First-principles data

According to vdW-DF3-opt1, the Li_Ge defect in GeHf2 [I4/mcm] (1-in-8 replacement) has a density of states within about 0.4 eV of the Fermi energy of 0.631 states/eV per atom. According to r2SCAN+rVV10, a neutral Ni-on-Cu antisite (site 2 of 2) in Sc4NiCu3 [P4/mmm] (32-atom cell) has a density of states within about 0.4 eV of the Fermi energy of 0.693 states/eV per atom. At the DFT (LDA) level, MgSn2 [R32] (remark: doubtful) shows a density of states within about 0.4 eV of the Fermi energy of 0.416 states/eV per atom. According to DFT (r2SCAN), the Ni_Au defect in AuInPd2 [P4/mmm] (1-in-8 replacement) has a density of states within about 0.4 eV of the Fermi energy of 0.320 states/eV per atom.